r²SCAN predicts that a magnesium–tin defect pair (Mg_C–Sn_C) in diamond (C) (charge -2) (remark: such values missed their lab check; one k-point can split like atoms by about 0.3 eV) has an initial-state chemical shift of the carbon 1s binding energy for one atom 1.6 Å from the centre of the defect, referenced to the perfect lattice of -6.38 eV, a mean initial-state C 1s binding energy shift of 2 atoms at 1.8 Å from the defect centre, relative to the pristine crystal of -3.29 eV, an initial-state chemical shift of the carbon 1s binding energy for one atom 2.5 Å from the centre of the defect, referenced to the perfect lattice of -2.14 eV, a C 1s BE(defective) − BE(pristine), initial state only, 2-atom mean for the lower-valued of 2 kinds of site at 2.6 Å from the defect centre of -1.47 eV, an initial-state C 1s core-level binding energy shift relative to the pristine crystal, averaged over 2 atoms at 2.6 Å from the defect center (higher value of 2 inequivalent site types at that distance) of -0.86 eV and a mean initial-state C 1s binding energy shift of 2 atoms at 2.7 Å from the defect centre, relative to the pristine crystal of -3.41 eV.

r²SCAN-D4//ωB97X-D3(BJ) predicts that the gas-phase dissociative ionization e⁻ + Co(CO)2(NO)(SMe2) → Co(CO)(NO)(SMe2) + CO⁺ + 2 e⁻ (remark: not checked against measurements) has a 0 K thermochemical threshold energy of 15.61 eV.

HSE06 gives a fluorine–yttrium defect pair (F_O–Y_Al) in alpha-Al2O3 (R-3c) (charge 0, spin 1/2, about C1 symmetry, nucleus: Al with 5 O at 1.78 to 2.11 Å, 2.73 Å from the atom with the most spin) (remark: this charge is never the stable one) a quadrupole coupling constant CQ(²⁷Al) of -13.1 MHz, an asymmetry of the EFG tensor of 0.45, a site spin magnetisation (Voronoi-cell integration) of 0.300 electrons, a s-projected spin magnetization within the atom's PAW sphere of 0.076 electrons, an atomic p spin population ρp (PAW sphere) of 0.076 electrons and an integrated d spin density inside the atomic PAW sphere of 0.022 electrons.

ωB97X-D3(BJ) predicts that the gas-phase abstraction Ru(acac)3 + CH3 → Ru(CH3C(O)CHC(CH2)O)(acac)2 + CH4 (acac: acetylacetonate) has a Δ‡S at 298 K and 1 bar (triplet path, vs. separated reactants) of -146.6 J/(mol K) and a zero-point energy contribution to the activation enthalpy relative to the separated reactants on the triplet pathway of -1.7 kJ mol⁻¹.

harmonic transition-state theory on optB88-vdW//rev-vdW-DF2 gives TiI4* dissociation into TiI3* and I* on Al-terminated Al3Ti(110) with 17.1 preadsorbed H atoms per nm² (1.4 nm² cell) (remark: the same calculation in rev-vdW-DF2 missed its lab check on clean surfaces' barriers; the surface itself rearranges; the layer rearranges into a higher form than its reference, and a lower one may exist; an adsorbed state may be short-lived; it may split as it lands; the search may have missed a lower arrangement of the layer; may be too fast, as any rise to the separated fragments isn't counted) a log10(kf/s⁻¹) at 200 °C of 10.9, a log10(kf/s⁻¹) at 300 °C of 11.2 and a log10(kf/s⁻¹) at 400 °C of 11.4.

PBEsol on r²SCAN+rVV10 geometries predicts that Sn-substituted perovskite SrHfO3 (6 Sn on Hf sites per 8 formula units) (one quasi-random cell, stress-free, space group P-1, pseudocubic axes a ≤ b ≤ c) (remark: this method missed its lab check) has an optical dielectric constant ε_opt (E ∥ a) of 4.36, a high-frequency dielectric constant along b of 4.38 and an ε∞ along c of 4.36.

HSE06 on r²SCAN geometries predicts that an O atom (bonded to 1 Ga and 2 Zn; to 1 Ga and 3 Zn without the defect; 2.96 Å from the defect) at an O vacancy holding one H (charge +1; as H on metal; the missing O was bonded to 1 Ga and 3 Zn; nearest metals Zn at 1.9 Å, Zn at 1.9 Å, Ga at 2.4 Å, Zn at 3.0 Å and Ga at 3.4 Å) in amorphous 1:3:2 indium-gallium-zinc oxide (remark: such values missed their lab check; a learned potential made the glass) has a ¹⁷O quadrupolar coupling constant C_Q of 4.53 MHz.

HISS predicts that H interstitial near the polar-face interfaces of SiO2 on 4H-SiC, model 3 (4.7 Å into the 4H-SiC from interface 2, the C face, (000-1), of 4H-SiC against SiO2, bonded to 1 C at charge +1, bonded to 3 Si at charge -1) (remark: one site in one model; shallow levels aren't counted) has a q(EF = E_VBM), 4H-SiC of 1 e and a stable charge state at the CBM of 4H-SiC of -1 e.